DFT results

[r2SCAN+rVV10] bare cobalt(0001), reaction Ru(EtCp)2 → C14H17Ru* + H* (by C-H scission; Ru(EtCp)2 = bis(ethylcyclopentadienyl)ruthenium) at a full inhibitor layer of butanal (bound by butanal → C4H7O* + ½ H2; 6.1 per nm²), less one molecule per cell,, 1.47 nm² periodic slab model (remark: not checked against measurements; the reference layer relaxed to a lower form): ΔE‡ (from the adsorbed state) = 1.51 eV
[transition-state theory on r2SCAN+rVV10] methylated amorphous SiO2 (a model of SiOCH), with 2.8 Si-CH3 and 1.4 OH per nm², carrying the product of O-H* + Mo(NMe2)4 → O-Mo(NMe2)3* + HNMe2, reaction Mo(NMe2)3* + H2 → MoH(NMe2)2* + HNMe2, cell footprint 1.45 nm², gas pressure set to 10 Pa (remark: not checked against measurements; one patch of a glass that a learned potential made; the reference surface isn't in its lowest form; the reference surface relaxed to a lower form; the slab may have a lower form): log10 of the reaction probability per surface collision at 250 °C = -12.5
[r2SCAN+rVV10] Si(100)-2×1:H, with a single H on every dimer atom, reaction Si-H* + MoO2(acac)2 → Si-(MoO2(acac)2·H)* (MoO2(acac)2 = bis(acetylacetonato)dioxomolybdenum), 2.36 nm² periodic slab model (remark: not checked against measurements; the path was followed in a higher electronic state): energy change of reaction from isolated reactants to adsorbed products = -1.58 eV
[transition-state theory on r2SCAN+rVV10] a-HfO₂ (6.7 OH/nm²), reaction O-H* + Mo(PhEt)2 → O-Mo(PhEt)(PhEt·H)* (Mo(PhEt)2 = bis(ethylbenzene)molybdenum), cell footprint 1.19 nm², gas pressure set to 10 Pa (remark: this method missed its lab check on sticking probabilities; a lower path may exist; crowded by its periodic images; one patch of a glass that a learned potential made; the product can fall back, so it assumes a further step that takes 1 s): base-10 logarithm of the per-site net rate in s⁻¹ at 150 °C, assuming no competing reactions = -6.9, base-10 logarithm of the per-site net rate in s⁻¹ at 250 °C, assuming no competing reactions = -7.3, base-10 logarithm of the per-site net rate in s⁻¹ at 350 °C, assuming no competing reactions = -8.6, base-10 logarithm of the per-site net rate in s⁻¹ at 450 °C, assuming no competing reactions = -9.6
[r2SCAN+rVV10] clean TiN(100) surface, reaction [C7H6O]* + Mo(CO)6 → [C7H6O]Mo(CO)5* + CO at a full inhibitor layer of benzaldehyde (bound by benzaldehyde → benzaldehyde*; 2.2 per nm²), less one molecule per cell,, 1.78 nm² periodic slab model (remark: not checked against measurements; its electronic state is in doubt): energy change of reaction from isolated reactants to adsorbed products = -0.57 eV, reaction energy from the separated reactants to the separated products = -0.24 eV
[HSE06-D3(BJ)//r2SCAN+rVV10] a-TiO₂ (4.1 OH/nm²), reaction Mo(C6H6)2 → Mo(C6H6)* + C6H6, 1.46 nm² periodic slab model (remark: r2SCAN+rVV10 missed its lab check on barriers; a lower path may exist; a spin crossing wasn't calculated; a structure isn't fully relaxed; one patch of a glass that a learned potential made; the saddle covers only part of the step; the saddle may be that of another motion): apparent activation energy relative to the separated reactants = -0.41 eV
[transition-state theory on optB88-vdW//r2SCAN+rVV10] amorphous Si3N4 with 4.3 NH2 and 4.3 NH per nm², tris(acetylacetonato)iridium adsorbed, 2.33 nm² cell (remark: not checked against measurements; one patch of a glass that a learned potential made; the slab has a lower form): Ea(molecular desorption, 250 °C) in the Arrhenius rate law = 1.11 eV, log10 k_des (k_des in s⁻¹) for desorption of the intact molecule at 150 °C = 5.9, log10 k_des (k_des in s⁻¹) for desorption of the intact molecule at 250 °C = 8.5, log10 k_des (k_des in s⁻¹) for desorption of the intact molecule at 350 °C = 10.2, log10 k_des (k_des in s⁻¹) for desorption of the intact molecule at 450 °C = 11.4
[rev-vdW-DF2//r2SCAN+rVV10] w-CoO(0001) with a bridging OH density of 5.7 × 10¹⁴ cm⁻² (Co native oxide model), reaction MoO2Br2 → MoO2Br* + Br* (with one of the surface's O pulled off it and onto the Mo in the product's settled form), 1.40 nm² periodic slab model (remark: r2SCAN+rVV10 missed its lab check on barriers; a lower path may exist; an unconfirmed saddle; this method nearly closes the oxide's gap): apparent activation energy relative to the separated reactants = -1.79 eV
[optB88-vdW//r2SCAN+rVV10] GaN(0001) with every outermost Ga atom capped, 75% by OH and 25% by H₂O, reaction MoCl5 → MoCl5* (in which the surface's O-H bond parts), 1.05 nm² periodic slab model (remark: r2SCAN+rVV10 missed its lab check on barriers; a lower, reacted state exists; from a constrained structure, not a true saddle; includes a surface proton's move; the polar slab has an unscreened field; the slab has a lower form): ΔE‡ (from the adsorbed state) = 1.29 eV
[transition-state theory on r2SCAN+rVV10] disordered RuO2 layer on Ru(0001), with 3.8 OH per nm² (a model of ruthenium's native oxide), reaction Ru(tmm)(CO)3 → Ru(tmm)(CO)2* + CO (Ru(tmm)(CO)3 = tricarbonyl(trimethylenemethane)ruthenium) at a full inhibitor layer of 3-hexyne (bound by hexyne → C6H10*; 0.6 per nm²), 1.57 nm² cell, gas at 10 Pa (remark: not checked against measurements; a spectator ligand has slipped on or left its metal; from a constrained structure, not a true saddle; one patch of a glass that a learned potential made; the true top may be higher; with estimated vibrations): base-10 logarithm of the per-site net rate in s⁻¹ at 150 °C, assuming no competing reactions = -2.1, base-10 logarithm of the per-site net rate in s⁻¹ at 250 °C, assuming no competing reactions = -1.9, base-10 logarithm of the per-site net rate in s⁻¹ at 350 °C, assuming no competing reactions = -1.7
[rev-vdW-DF2//r2SCAN+rVV10] bare copper(111), tricarbonyl(trimethylenemethane)ruthenium adsorbed on a full inhibitor layer of octylphosphonic acid (bound by OctPO3H2 → PC8H18O3* + ½ H2; 5.4 per nm²), less one molecule per cell,, 1.48 nm² periodic slab model (remark: not checked against measurements; the reference layer relaxed to a lower form): adsorption energy for molecular (undissociated) adsorption, negative if favourable = -0.33 eV
[optB88-vdW//r2SCAN+rVV10] W(110) surface covered by half a monolayer of oxygen on triply coordinated sites in a (2×1) pattern, reaction MoCl5 → MoCl4* + Cl* at a full inhibitor layer of butanethiol (bound by BuSH → C4H9S* + ½ H2; 5.3 per nm²), less one molecule per cell,, 1.70 nm² periodic slab model (remark: not checked against measurements; an unconfirmed saddle; the reference layer relaxed to a lower form): apparent activation energy relative to the separated reactants = -0.92 eV, transition-state energy difference between the inhibited and uninhibited surfaces (inhibited − uninhibited, each at its best site) = 0.96 eV
[transition-state theory on r2SCAN+rVV10] amorphous Ta2O5 with 4.7 OH per nm², reaction MoCl5 → MoCl4* + Cl* at a full inhibitor layer of butanethiol (bound by BuSH + OH* → C4H9S* + H2O; 3.1 per nm²), less one molecule per cell,, 1.27 nm² cell, gas at 10 Pa (remark: not checked against measurements; from a constrained structure, not a true saddle; in the adsorbed product the ligand only bridges to the surface; no saddle was found; one patch of a glass that a learned potential made; other bonds change too; the inhibitors move aside, over an unknown barrier; the product can fall back, so it assumes a further step that takes 1 s; the slab has a lower form; with estimated vibrations): base-10 logarithm of the per-site net rate in s⁻¹ at 250 °C, assuming no competing reactions = 2.2, base-10 logarithm of the per-site net rate in s⁻¹ at 400 °C, assuming no competing reactions = -1.1, base-10 logarithm of the per-site net rate in s⁻¹ at 550 °C, assuming no competing reactions = -3.3
[transition-state theory on HSE06-D3(BJ)//r2SCAN+rVV10] amorphous MoO₃ with an OH density of 4.1 nm⁻², as a model of native Mo oxide, reaction [C5H4N]H* + Ru(EtCp)2 → [C5H4N]Ru(EtCp)* + EtCpH (Ru(EtCp)2 = bis(ethylcyclopentadienyl)ruthenium) at a full inhibitor layer of pyridine (bound by pyridine → C5H4N* + H*; 2.0 per nm²), cell footprint 1.46 nm², gas pressure set to 10 Pa (remark: not checked against measurements; a structure isn't fully relaxed; from a constrained structure, not a true saddle; its electronic state is in doubt; one patch of a glass that a learned potential made; the separated products may be too high; with estimated vibrations): base-10 logarithm of the per-site net rate in s⁻¹ at 150 °C, assuming no competing reactions = -30.0, base-10 logarithm of the per-site net rate in s⁻¹ at 250 °C, assuming no competing reactions = -24.3, base-10 logarithm of the per-site net rate in s⁻¹ at 350 °C, assuming no competing reactions = -20.5
[rev-vdW-DF2//r2SCAN+rVV10] bare Ru(0001), bis(cyclopentadienyl)nickel adsorbed on a full inhibitor layer of (dimethylamino)trimethylsilane (bound by SiMe3(NMe2) → SiC5H14N* + ½ H2; 1.9 per nm²), 1.57 nm² cell (remark: not checked against measurements): adsorption energy for molecular (undissociated) adsorption, negative if favourable = -0.43 eV
[r2SCAN+rVV10] bare iridium(111), reaction Ru(EtCp)2 → C14H17Ru* + H* (by C-H scission; Ru(EtCp)2 = bis(ethylcyclopentadienyl)ruthenium), 1.02 nm² periodic slab model (remark: this method missed its lab check on barriers; a higher saddle may lie on the way; crowded by its periodic images; the adsorbed molecule has a nearly broken bond): ΔE‡ (from the adsorbed state) = 0.84 eV
[r2SCAN+rVV10] bare molybdenum(110), MoF6 adsorbed on a full inhibitor layer of 3-hexyne (bound by hexyne → C6H9* + ½ H2; 3.3 per nm²), 1.54 nm² periodic slab model (remark: not checked against measurements; it binds more strongly between the inhibitors; the adsorbed precursor is ionized, so this holds only at about one per cell): adsorption energy for molecular (undissociated) adsorption, negative if favourable = -1.50 eV
[r2SCAN+rVV10] bare tetragonal W2N(001), of the β-Mo2N type, bis(ethylcyclopentadienyl)ruthenium adsorbed, 1.46 nm² cell (remark: not checked against measurements; crowded by its periodic images; the adsorbed molecule has a nearly broken bond; the slab has a lower form): adsorption energy for molecular (undissociated) adsorption, negative if favourable = -4.42 eV
[r2SCAN+rVV10] a-Al₂O₃ (7.2 OH/nm²), reaction O-H* + MoO2Cl2 → O-MoO2Cl* + HCl at a full inhibitor layer of octylphosphonic acid (bound by OctPO3H2 → OctPO3H2*; 4.5 per nm²), less one molecule per cell,, 1.11 nm² periodic slab model (remark: not checked against measurements; one patch of a glass that a learned potential made; the reference layer relaxed to a lower form; the slab has a lower form): reaction energy from the separated reactants to the separated products = 0.21 eV
[transition-state theory on r2SCAN+rVV10] hydroxylated m-ZrO₂(1̄11) surface (4.5 bridging OH/nm²), reaction O-H* + MoO2Cl2 → O-MoO2Cl* + HCl at a full inhibitor layer of butanethiol (bound by BuSH + OH* → C4H9S* + H2O; 3.0 per nm²), cell footprint 1.33 nm², gas pressure set to 10 Pa (remark: not checked against measurements; from a constrained structure, not a true saddle; the products lie above the transition state; the separated products may be too high; with estimated vibrations): base-10 logarithm of the per-site net rate in s⁻¹ at 250 °C, assuming no competing reactions = 1.3, base-10 logarithm of the per-site net rate in s⁻¹ at 400 °C, assuming no competing reactions = 3.8
[optB88-vdW//r2SCAN+rVV10] AlN(0001) with every outermost Al atom capped, 75% by NH₂ and 25% by NH₃, reaction Mo(PhEt)2 → Mo(PhEt)* + PhEt (Mo(PhEt)2 = bis(ethylbenzene)molybdenum), 1.00 nm² periodic slab model (remark: r2SCAN+rVV10 missed its lab check on barriers; a higher saddle may lie on the way; a lower path may exist; a structure isn't fully relaxed; an unconfirmed saddle; the polar slab has an unscreened field): apparent activation energy relative to the separated reactants = 0.81 eV
[transition-state theory on rev-vdW-DF2//r2SCAN+rVV10] amorphous WO₃ with an OH density of 4.1 nm⁻², as a model of native W oxide, reaction C6H11O* + H2O → C6H12O + OH* at a full inhibitor layer of 3-hexyne (bound by hexyne + H* → C6H11*; 2.7 per nm²), cell footprint 1.46 nm², gas pressure set to 10 Pa (remark: r2SCAN+rVV10 missed its lab check on layers' densities and losses; one patch of a glass that a learned potential made; the loss may only thin the layer): base-10 logarithm of the per-site net rate in s⁻¹ at 150 °C, assuming no competing reactions = -13.2, base-10 logarithm of the per-site net rate in s⁻¹ at 250 °C, assuming no competing reactions = -10.6, base-10 logarithm of the per-site net rate in s⁻¹ at 350 °C, assuming no competing reactions = -8.9, base-10 logarithm of the per-site net rate in s⁻¹ at 450 °C, assuming no competing reactions = -7.6